Calculated properties

Isopropoxodimethylaluminium adsorbed on pristine Mo(110) (1.12 nm² cell) was studied in r2SCAN+rVV10, where its shortest distance from the molecule's Al to the surface's Mo equals 2.70 angstrom, its shortest distance from the molecule's O to the surface's Mo equals 2.21 angstrom, its shortest distance from the molecule's C to the surface's Mo equals 2.50 angstrom, its maximum adsorption-induced Al–O bond stretching in the molecule equals 11 % and its total Bader charge of the adsorbed molecule equals -0.39 e.